First-principles data

Within r²SCAN, FeSi-type OsSi is found to have a density ρ of 13.46 g/cm3, an energy relative to the most stable decomposition products of -2 meV atom⁻¹ and a cohesive energy of 6.77 eV atom⁻¹. In the lab, OsSi (P213) shows a density of 13.704 g/cm³ (X-ray). Within r2SCAN+rVV10, the (121) face of GeIn4Te5 in I4/m is found to have a specific surface energy of 0.40 J m⁻². Ni12Al6Sb in R-3 was studied in r²SCAN, where its magnetic moment equals 0.00 μB/atom. SnV3O8 in P1 was studied in r2SCAN+U, where its magnetic moment equals 0.25 μB/atom. Within r²SCAN, Pb2MgWO6 in Pa-3 is found to have a calculated direct gap Eg^dir of 2.77 eV. Within r²SCAN, Hf2ReZr6 in R-3 (ISPIN = 1) is found to have a formation energy from the elements of -0.06 eV atom⁻¹. Within r2SCAN+U, Mn5O16Sr6 in Cmce is found to have a bulk modulus B of 103 GPa. Bi12Mo3O36Te2W in P1 was studied in GGA-PBEsol, where its magnetic moment equals 0.00 μB/atom. Within r2SCAN+U, BiFeO6PbTi in Pc is found to have a volume of 12.6 Å³/atom. AlTa4Te4 in Pbam was studied in rev-vdW-DF2, where its magnetic moment equals 0.00 μB/atom. Within r2SCAN+rVV10, BaI2O6 in Fdd2 is found to have a density ρ of 4.85 g/cm3, an energy relative to the most stable decomposition products of 32 meV atom⁻¹ and a cohesive energy of 3.63 eV atom⁻¹. In experiments on BaI2O6 (C2/c), the density is 5.23 g/cm³ (293 K). Within a photodiode's simulation (drift-diffusion, with HSE06's gap and AMSET on r2SCAN's bands), orthorhombic CsPbCl3 in Pnma (wavelength: 430, thickness: 500, diameter: 20, bias: 1.2, gap: HSE06, bands: semilocal) is found to have a bandwidth (BW) as a photodiode of 13.33 GHz, a QE at 430 nm of 99 %, an efficiency-bandwidth product of 13.15 GHz and a photodiode saturation current density of 2876.2 A/cm².